Calculated properties

According to r2SCAN+rVV10, the band of the O-H stretch of hydrogen-bonded OH bonded to Si (the higher in wavenumber of 2 such; one mode per cell) at the reacting site before the step (O)2Hf(NEtMe)2* + H2O → (O)2Hf(NEtMe)(OH)* + HNEtMe (earlier: Hf(NEtMe)4 binds at O-H and loses NEtMe as HNEtMe, then the grafted group loses NEtMe as HNEtMe to another O-H) on amorphous SiO2 with a surface OH density of 4.1 nm⁻² (in-plane cell area of 1.5 nm²) (remark: one small patch, and a learned potential made the glass) has an average length of the bonds undergoing the stretching vibration of 0.971 Å, an axial component of the bond's Cartesian interatomic force constant of 44.7 eV/Å² and a H···O hydrogen bond distance of 1.83 Å.